Computed values

interstitial N$_2$ molecule in 2:3:1 amorphous In-Ga-Zn oxide (ratio In:Ga:Zn), site next to a void, relaxing at q = 0 to an N$_2$ molecule with no N–metal bonds, Fermi level at the CBM, referenced to gas-phase N$_2$ by HSE06 (relaxed in HSE06) (remark: a learned potential made the glass; not checked against measurements; without dispersion; one site in one model) -> defect formation energy, q = 0 1.50 eV
Sb_Mo point defect in suspended monolayer 2H-MoTe$_2$ by r2SCAN+rVV10+SOC (remark: such values missed their lab check) -> ε(0/1-) − E$_v$ 0.61 eV, E$_c$ − ε(0/1-) 0.43 eV, ε(0/-1) − E$_{vac}$ -4.34 eV, ε(1-/2-) − E$_v$ 1.41 eV, E$_c$ − ε(1-/2-) -0.37 eV, ε(-1/-2) − E$_{vac}$ -3.53 eV
CH$_2$OH* → CHOH* + H* on the Si-terminated CoSi$_2$(111) surface by harmonic transition-state theory on rev-vdW-DF2 (remark: this method missed its lab check on barriers) -> base-10 logarithm of the forward reaction rate constant in s⁻¹ at 200 °C 9.1, base-10 logarithm of the forward reaction rate constant in s⁻¹ at 300 °C 9.7, base-10 logarithm of the forward reaction rate constant in s⁻¹ at 400 °C 10.1, log₁₀(k_−1/s⁻¹), reverse step, per site with θ = 1 for each reacting adsorbate, T = 300 °C 9.7
bridged organosilica glass (SiCOH) with 25% CH$_2$ and 75% O bridges (simulated as Si$_{32}$C$_{16}$O$_{48}$H$_{32}$), reaction Si-C + H2O → Si-OH + H-C of one molecule with one Si-C bond, one bond chosen for a low TS, 1.86 Å long, coordination 3 O + 1 C at the attacked Si and 2 H + 2 Si at the leaving C, angles to the bond at that C 110°, 110°, 112° by transition-state theory on r2SCAN+rVV10 (remark: not checked against measurements; the glass is a bond-switching model; no tunnelling or back reaction) -> lg A at 900 °C (prefactor A in s⁻¹, incl. ZPVE contribution) 11.3
titanium trialuminide [I4/mmm], Ti monovacancy, D0_22 structure by PBEsol + dilute-defect thermodynamics (remark: not checked against measurements) -> effective energy of formation of the defect at low temperature, stoichiometric crystal 1.43 eV
bare ruthenium(0001), reaction Ru(tmm)(CO)3 → Ru(tmm)(CO)2* + CO* (Ru(tmm)(CO)3 = tricarbonyl(trimethylenemethane)ruthenium) at a full inhibitor layer of benzaldehyde (bound by benzaldehyde → C7H5O* + ½ H2; 2.5 per nm²), 1.57 nm² surface unit cell by rev-vdW-DF2//r2SCAN+rVV10 (remark: not checked against measurements; from a constrained structure, not a true saddle; other bonds change too; the inhibitors move aside, over an unknown barrier; the top may be a constrained point on the way into the layer) -> transition-state energy referenced to the reactants at infinite separation 2.04 eV, increase in TS energy caused by the inhibitor, relative to the uninhibited surface, each at its best site 5.38 eV
sinoite (disilicon dinitride oxide), Zn on the Si site, lowest formation energy configuration for each q by DD-r2SCAN (remark: not checked against measurements) -> relaxation volume ΔV$_{rel}$ of the -1 charge state, Fermi energy at the valence band edge 11.6 Å^3, relaxation volume (charge state -1, electron reservoir at the CBM) 1.5 Å^3
the aqueous equilibrium [SiO2(OH)2]²⁻ + C6H5NO2 ⇌ [SiO2(C6H4NO2)(OH)]²⁻ + H2O, ligand, in any protonation state: picolinate by r2SCAN-D4/SMD//B3LYP-D4 with no outer waters (remark: not checked against measurements, and ωB97M-V/SMD's mean absolute error on binding constants is 8.1 log units) -> decadic logarithm of K$_{eq}$ at 25 °C -3.7
N on O's site in amorphous In-Zn oxide (In:Zn = 1:3) by HSE06 (relaxed in HSE06) (remark: a learned potential made the glass; not checked against measurements, and a related check on crystals missed; the sites that gave a value needn't be typical) -> standard deviation over sites of the reaction energy for filling the O vacancy from ½N$_2$ (charge 0 when empty, -1 when filled, Fermi level at the CBM) 0.58 eV, standard deviation over sites of the reaction energy for filling the O vacancy from ½N$_2$ (charge +2 when empty, -1 when filled, Fermi level at the CBM) 0.77 eV
gaseous tris(dimethylamido)indium (In(NMe2)3), In atom (bonded to 3 N), free molecule by r2SCAN ΔSCF on r2SCAN+rVV10 geometries (remark: its lab check passed, but lacked some of these elements) -> In 3d5/2 binding energy shift relative to In bonded to 3 C in gas-phase trimethylindium -0.39 eV, initial-state part of the In 3d5/2 shift (relative to In bonded to 3 C in gaseous InMe3) -0.01 eV, final-state (screening) part of the In 3d5/2 shift (relative to In bonded to 3 C in gaseous InMe3) -0.38 eV
a free-standing (100) film of 6 cation layers cut from antipolar orthorhombic (Pbca) HfO2, indexed on a 10.0 × 5.2 × 5.0 Å cell, with 4 H2O taken up on each face per 26 Å² cell by r2SCAN+rVV10 (remark: not checked against measurements) -> expansion (+) or contraction (−) of the 1–2 cation layer spacing relative to bulk (numbering starts at the outermost layer, both faces averaged) -0.2 %, expansion (+) or contraction (−) of the 2–3 cation layer spacing relative to bulk (numbering starts at the outermost layer, both faces averaged) 0.0 %, expansion (+) or contraction (−) of the 3–4 cation layer spacing relative to bulk (numbering starts at the outermost layer, both faces averaged) 0.1 %
MoO(NH$_2$)Cl$_4$(ad) → MoO(NH$_2$)Cl$_3$(ad) + Cl(ad) on β-Mo$_2$N(001) (Mo/N-terminated) by r2SCAN+rVV10//rev-vdW-DF2 (remark: the same calculation in rev-vdW-DF2 missed its lab check; may include the slab's own magnetism) -> activation energy from the adsorbed reactant 0.25 eV
bare Mo(110), Hf atom (bonded to 4 O, and to Mo of the surface) of intact adsorbed Hf(OMe)4, coverage 0.89 per nm² by PBEsol ΔSCF on r2SCAN+rVV10 geometries (remark: its lab check passed, but had no case like this; its calibration, in a metal, may not carry over; less sure for a transition metal in a compound) -> Fermi-referenced Hf 4f7/2 XPS binding energy calibrated to a single measured peak 14.96 eV
(0001) surface of β-Si$_3$N$_4$ with NH$_2$ and NH coverages of 6.0 and 6.0 nm⁻², C atom (in C7H9Ru; bonded to 3 H and C) of the adsorbed product of the step N-H* + Ru(EtCp)2 → N-Ru(EtCp)* + EtCpH, at a coverage of 0.67/nm² by r2SCAN ΔSCF on r2SCAN+rVV10 geometries (remark: not checked against measurements; the product may have lower forms) -> core-level C 1s binding-energy shift (relative to C bonded to 3 H and C in gaseous Ru(EtCp)2) -1.25 eV, initial-state part of the C 1s shift (relative to C bonded to 3 H and C in gaseous Ru(EtCp)2) -0.42 eV, final-state (screening) part of the C 1s shift (relative to C bonded to 3 H and C in gaseous Ru(EtCp)2) -0.83 eV
gaseous NbFCl, name: chlorofluoroniobium by ωB97M-V//ωB97X-D3(BJ) (remark: not checked against measurements; a ground state's spin is unsure) -> EA (adiabatic) 1.26 eV, anion VDE 1.30 eV
intermediate of the gas-phase protolysis Pt(CH3)3Cp + HCl → Pt(CH3)2CpCl + CH4, singlet PES, new H–C bond alongside the initial Pt–C bond, without any other reacting bonds by PBE0-D3(BJ)//ωB97X-D3(BJ) (remark: not checked against measurements) -> ΔH(298 K) relative to separated reactants 118.1 kJ/mol
reaction Ni(dmap)2* → Ni(CH3N(CH3)CH2C(CH3)O)(dmap)* + H* on Ni/Si-terminated NiSi(111), dmap: 1-dimethylamino-2-propoxide by rev-vdW-DF2 (remark: this method missed its lab check) -> activation energy from the adsorbed reactant 0.89 eV, transition-state energy referenced to the vapour-phase reactant -1.67 eV
pair of neutral Be and Tc atoms in vacuum, lowest state found, φ defined by V(r) = (Z_1Z_2e²/4πε_0r)φ(r) by scalar-relativistic r2SCAN (remark: not checked against measurements) -> screening function of the repulsive pair potential at 0.1 Å 0.470, screening function of the repulsive pair potential at 0.125 Å 0.404, screening function of the repulsive pair potential at 0.15 Å 0.351, screening function of the repulsive pair potential at 0.2 Å 0.274, screening function of the repulsive pair potential at 0.25 Å 0.222, screening function of the repulsive pair potential at 0.3 Å 0.181
the C11b MoSi2(110) / 7.1 O atoms per nm² / C11b MoSi2(110) junction, listed from the bottom up, close-packed rows parallel by LAK + Landauer transport (remark: the same calculation in r2SCAN missed its lab check on sharp joins of pure metals; an idealized interface; sensitive to the cell, as the crystal has few channels; a lower structure may exist) -> resistance–area product (RA) 20.0 fΩ m², mean electron reflection probability 67.6 %, areal Landauer conductance 0.03377 ×10¹⁵ S/m²
(001) TiO$_2$/HfO$_2$ SL (anatase), 1 and 1 cation planes in turn, stress-free, space group C2, the ideal anatase cell's axes a ≤ b, single domain at 0 K and fixed strain by DFT-LDA (remark: the same calculation in r2SCAN+rVV10 missed its lab check; the cell is polar, so this may be a frozen ferroelectric's response) -> average static dielectric constant 48.5, out-of-plane ε$_s$ 21.9, static dielectric constant along a 61.6, static κ along the b axis 61.6, static k value in the c direction 22.2
Si(100)-2×1 fully covered by F-Si-Si-F dimers, recoil ejection of F from the surface, kick 50° from the outward normal at a random open azimuth to the F atom, which has 1 F-Si bond to the surface and is outermost, 1.18 nm² cell at 0 K by r2SCAN meta-GGA -> F–Si internuclear separation for the bond holding it to the surface before the recoil is applied 1.61 Å, net Bader charge of the kicked fluorine atom prior to recoil -0.85 e
the gas-phase oxidative addition Ir(EtCp) + SiH2Cl2 → Ir(SiH2Cl)(EtCp)Cl by ωB97X-D3(BJ) -> change in entropy from reactants to products at 298 K and 1 bar -193.3 J/(mol K), zero-point vibrational energy contribution to the heat of reaction 7.3 kJ/mol
N_O in amorphous In-Ga oxide (In:Ga = 3:1), at an O position whose bonds measured 1.84 and 1.88 Å to Ga and 2.18 Å to In before the defect was introduced by r2SCAN meta-GGA (remark: a learned potential made the glass; not checked against measurements, and a related check on crystals missed; a single hole may be bound too weakly; one site in one model) -> E$_c$ − ε(1+/0) 0.25 eV, E$_c$ − ε(0/1-) 0.38 eV, ε(1+/0) − E$_v$ 1.03 eV, ε(0/1-) − E$_v$ 0.90 eV
interstitial H in non-crystalline Ga-Zn oxide of metal ratio Ga:Zn = 1:2, mean across samples by HSE06 (relaxed in HSE06) + transition-state theory with r2SCAN prefactors (remark: a learned potential made the glass; the activation energy is too high, to judge by measurements) -> log D (base 10, D in cm²/s) at 100 °C with E$_F$ pinned at the CBM and trapping in the -1 charge state -19.4, log D (base 10, D in cm²/s) at 200 °C with E$_F$ pinned at the CBM and trapping in the -1 charge state -15.6, log D (base 10, D in cm²/s) at 300 °C with E$_F$ pinned at the CBM and trapping in the -1 charge state -13.1, log D (base 10, D in cm²/s) at 400 °C with E$_F$ pinned at the CBM and trapping in the -1 charge state -11.4
hafnium silicate [I4$_1$/amd], Ti on the Hf site, lowest formation energy configuration for each q by HSE06 hybrid DFT (remark: the supercell may bias an open shell's anisotropy; not checked against measurements) -> CTL (-1/-2) referenced to the valence band edge, cell volume changed hydrostatically by -1.5% 6.525 eV, CTL (-1/-2) referenced to the valence band edge, cell volume changed hydrostatically by +1.5% 6.203 eV, (-1/-2) charge transition level above the VBM at -2% biaxial strain in the (001) plane 6.584 eV, (-1/-2) charge transition level above the VBM at +2% biaxial strain in the (001) plane 6.141 eV, CTL (-1/-2) from the valence band edge at -1% strain, [100] uniaxial loading, most favourable orientation 6.400 eV, CTL (-1/-2) from the valence band edge at +1% strain, [100] uniaxial loading, most favourable orientation 6.297 eV
gas-phase reaction Hf(NMe2) → Hf + NMe2 by r2SCAN-D4//PBE0-D3(BJ) (remark: not checked against measurements; spin-orbit coupling is treated only roughly) -> ΔH$_{diss}$(298 K) of the bond 334.0 kJ/mol
wurtzite aluminum nitride, vanadium on the Al site, direction-averaged, q = +2, n$_{def}$ = 1e20 cm⁻³, carrier-phonon scattering not included by PBEsol (partly with r2SCAN force constants) + T-matrix and Boltzmann transport (remark: the same calculation in r2SCAN missed its lab check on dopants that give free carriers) -> lattice thermal conductivity at 300 K with defect scattering from the mass difference only 225 W/m-K
the gas-phase ion-pair formation e⁻ + Mo(CO)2(NH3) → Mo(CO)(NH3)⁻ + CO⁺ + e⁻ by CCSD(T)//ωB97X-D3(BJ) (remark: not checked against measurements; some of this molecule's thresholds have a large triples correction; a ground state's spin is unsure) -> thermochemical reaction threshold ΔE(0 K) 15.26 eV
amorphous In-Ga-Zn oxide (In:Ga:Zn = 5:1:6), H atom (neighbours In at 1.86 Å (which has 5 O), Zn at 1.87 Å (4 O); nearest O at 2.33 and 2.53 Å) at interstitial H (charge -1; as H on metal; nearest metals In at 1.9 Å, Zn at 1.9 Å, Zn at 2.4 Å, In at 2.5 Å and Ga at 3.2 Å) by LAK on r2SCAN geometries (remark: such values missed their lab check, which had only other elements; a learned potential made the glass; usually not the lowest form at this charge) -> nuclear quadrupole coupling constant C_Q of ²H 0.053 MHz, EFG asymmetry parameter η 0.20
gas-phase dissociative ionization e⁻ + Al(acac)2 → Al(acac)⁺ + acac + 2 e⁻, acac: acetylacetonato by ωB97M-V//ωB97X-D3(BJ) (remark: not checked against measurements) -> thermochemical reaction threshold ΔE(0 K) 11.50 eV
Cu$_2$O(100) with 5.6 bridging OH/nm² (model of native copper oxide), reaction O-H* + butanal → O-(butanal·H)*, lateral cell area 1.43 nm², under 10 Pa of gas by transition-state theory on optB88-vdW//r2SCAN+rVV10 (remark: r2SCAN+rVV10 missed its lab check on sticking probabilities; the product can fall back, so it assumes a further step that takes 1 s) -> log10 of net reaction events per site per second at 150 °C, disregarding competing reactions -8.8, log10 of net reaction events per site per second at 250 °C, disregarding competing reactions -7.4, log10 of net reaction events per site per second at 350 °C, disregarding competing reactions -7.9, log10 of net reaction events per site per second at 450 °C, disregarding competing reactions -8.8
clean (111) surface of rhodium, C atom (bonded to 3 H and Si; one of 3 alike) of intact adsorbed SiMe3(NMe2), at a coverage of 1.01/nm² by r2SCAN+rVV10 -> d$_{min}$(C–H) 1.09 Å, longest C–H bond length 1.10 Å, bond length d(C-Si) 1.86 Å, vertical offset Δz from the highest non-H atom of the pre-adsorption surface 3.1 Å